LAK gives LuScO3 (lutetium scandate) (space group R3m, No. 160) a hole conductivity effective mass (directional harmonic mean) of 0.950 m₀.